DFT results

Crystal  Space group  System  Theory  Result
AlCTi<sub>3</sub>  Pm-3m, no. 221  Ti-site Zr, 1 out of 24  BEEF-vdW  DOS within ~0.4 eV of E<sub>F</sub> 0.711 states/eV per atom
B20 nickel monosilicide  P2<sub>1</sub>3, no. 198  -  DFT-PBEsol  DOS within ~0.4 eV of E<sub>F</sub> 0.359 states/eV per atom
Au<sub>2</sub>GaLa<sub>2</sub>  P4/mbm, no. 127  -  DFT-PBEsol  DOS within ~0.4 eV of E<sub>F</sub> 0.702 states/eV per atom
Mo<sub>2</sub>S<sub>8</sub>VW  P3m1, no. 156  S-site Sb (site 4 of 8), 1 out of 24  TM  DOS within ~0.4 eV of E<sub>F</sub> 0.212 states/eV per atom; degree of spin polarisation around E<sub>F</sub> 7.07 %; total spin moment per cell 1.854 Bohr magnetons; highest spin moment of any atom 0.513 Bohr magnetons